Computed values

Calculations on ordered Zr₀.₅Ti₂.₅O₄ (space group Cmmm, #65) with r2SCAN yield a density of states within about 0.4 eV of the Fermi energy of 0.390 states/eV per atom and an E_mix (ref. Ti₃O₄ and Zr₃O₄, both I4/mmm) of 19.16 meV/atom.

With LDA, we obtain for O substituting for S (6-fold site) in Nb6SnS8 (space group P-3) (1 in 16) a density of states within about 0.4 eV of the Fermi energy of 0.388 states/eV per atom.

With PBEsol, we obtain for Co at the Pt position (Co_{Pt}) (next to 6 Pt and 6 Rh) in Rh₂Pt₇ intermetallic (space group P-31m, #162) (site fraction 1/21) (remark: doubtful) a density of states within about 0.4 eV of the Fermi energy of 1.506 states/eV per atom and a cell spin magnetic moment of 5.427 μB.

With r2SCAN, we obtain for a neutral As-on-Co antisite defect (As_{Co}) in cobalt sulfarsenide (CoAsS) (space group Pmn2₁, #31) (24-atom supercell) a density of states within about 0.4 eV of the Fermi energy of 0.300 states/eV per atom.

Calculations on Be at the Sn position (Be_{Sn}) in IrSn₂ intermetallic (space group Fm-3m, #225) (x_Be = 6.25%) with PBEsol yield a density of states within about 0.4 eV of the Fermi energy of 0.474 states/eV per atom.

With r2SCAN+D3(BJ)-ATM, we obtain for a neutral vacancy on the Ti sublattice (V_{Ti}) in copper titanium zirconium sulfide CuTiZrS₄ (space group Imma, #74) (28-atom supercell) (remark: doubtful: the average over energy may be far from the value at the Fermi level itself, and can even change the other way) a density of states within about 0.4 eV of the Fermi energy of 0.186 states/eV per atom.

With vdW-DF3-opt1, we obtain for Li at the Ni position (Li_{Ni}) in Pt₃NiCuAl₃ intermetallic (space group R3, #146) (site fraction 1/4) a density of states within about 0.4 eV of the Fermi energy of 0.409 states/eV per atom.

Calculations on Mn at the Cr position (Mn_{Cr}) in La₂CrAl₃ intermetallic (space group P6₃/mmc, #194) (site fraction 1/6) with r2SCAN+rVV10 yield a density of states within about 0.4 eV of the Fermi energy of 0.590 states/eV per atom, a spin polarization P close to the Fermi level of 7.60 %, a cell spin magnetic moment of 20.05 μB and a largest single-site spin moment (m_max) of 4.019 μB.